Calculated properties

| Crystal | Symmetry | System | Theory | Remark | Result |
|---|---|---|---|---|---|
| ZnInGaO₄ | R3m, rhombohedral | boron at an interstitial site (Bᵢ), modeled as ordered, q = +3 defects at 1E20/cm³, no phonon scattering by electrons or holes | HSE06 (partly with r2SCAN force constants) + T-matrix and Boltzmann transport | the same calculation in r2SCAN missed its lab check on dopants that give free carriers; the defect's scattering is probably a little low; the real, disordered material conducts heat much less well | ⟨τph-def⁻¹⟩ at 0.5 THz 0.23 ns⁻¹; ⟨τph-def⁻¹⟩ at 1 THz 5.1 ns⁻¹; ⟨τph-def⁻¹⟩ at 1.5 THz 55 ns⁻¹; ⟨τph-def⁻¹⟩ at 2 THz 200 ns⁻¹; ⟨τph-def⁻¹⟩ at 3 THz 110 ns⁻¹; ⟨τph-def⁻¹⟩ at 4 THz 140 ns⁻¹ |
| 4H-SiC | P63mc | Zn on Si's site, 4H polytype, hexagonal (h) Si site, charge -1, 1 unpaired electron, no free-carrier scattering, 1e20 defects/cm³ | HSE06 (partly with r2SCAN force constants) + T-matrix and Boltzmann transport | the same calculation in r2SCAN missed its lab check on dopants that give free carriers; the defect's scattering is probably a little low; leaves out scattering by the defect's spin or reorientation; rough, as its electronic state depends on the k-points | ⟨τph-def⁻¹⟩ at 2 THz 0.51 ns⁻¹; ⟨τph-def⁻¹⟩ at 3 THz 3.8 ns⁻¹; ⟨τph-def⁻¹⟩ at 4 THz 33 ns⁻¹; ⟨τph-def⁻¹⟩ at 6 THz 200 ns⁻¹; ⟨τph-def⁻¹⟩ at 8 THz 96 ns⁻¹; ⟨τph-def⁻¹⟩ at 12 THz 110 ns⁻¹ |